Calculated properties

InClBr$_2$ (space group P1), tellurium incorporated on the chlorine sublattice (site 2 of 2), 1 in 8 by rVV10 => substitutional energy 2.4 eV
In$_2$SnS$_5$ (space group P1), aluminum incorporated on the indium sublattice (site 1 of 2), 1 in 8 by r2SCAN meta-GGA => substitutional energy -1.2 eV